Calculated properties

With PET-OMat-S (machine-learned potential), we obtain for cubic Li$_{3}$Ag [#225] (remark: without LO-TO splitting) a top optical phonon of 353 cm⁻¹.

With SevenNet-0+D3(BJ) (machine-learned potential), we obtain for monoclinic indium monotelluride [#12] (remark: doubtful: it relaxed to a cell whose proportions differ from the given one's by over 8%; without LO-TO splitting) a top optical phonon of 173 cm⁻¹.

Calculations on ZrNbO4 [P21] with SevenNet-0 (machine-learned potential) (remark: without LO-TO splitting) yield a top optical phonon of 576 cm⁻¹.

Calculations on monoclinic ordered Sn$_{0.2}$Si$_{0.8}$C [#8] with PBEsol (remark: without LO-TO splitting) yield a top optical phonon of 857 cm⁻¹.

Calculations on monoclinic WNb$_{2}$CN$_{2}$ [#5] with PET-MAD-S 1.6 (machine-learned potential) (remark: without LO-TO splitting) yield a top optical phonon of 602 cm⁻¹.

Calculations on NiCuZn2 [Pmmm] (-1.2% biaxial strain in the (010) plane) with PET-OMat-S (machine-learned potential) (remark: without LO-TO splitting) yield a top optical phonon of 232 cm⁻¹.

With r2SCAN, we obtain for a nanosheet of gallium selenide (remark: without LO-TO splitting) a top optical phonon of 315 cm⁻¹.

Calculations on a sheet of GaTe (+0.75% biaxial strain in its plane) with LDA (remark: without LO-TO splitting) yield a top optical phonon of 290 cm⁻¹.

Calculations on FeAsS [P21/c] (-4.5% biaxial strain in the (100) plane) with PBE (remark: doubtful; without LO-TO splitting) yield a top optical phonon of 521 cm⁻¹.

Calculations on TaWSe4 [P-6m2] with PBE+D3(BJ) (remark: without LO-TO splitting) yield a top optical phonon of 294 cm⁻¹.

With MACE-MPA-0 (machine-learned potential), we obtain for orthorhombic GeSi$_{2}$C$_{2}$Sn [#44] (remark: without LO-TO splitting) a top optical phonon of 680 cm⁻¹.

With optB88-vdW, we obtain for tetragonal niobium disilicide [#139] (constrained to the WSi$_{2}$ lattice) (remark: without LO-TO splitting) a top optical phonon of 377 cm⁻¹.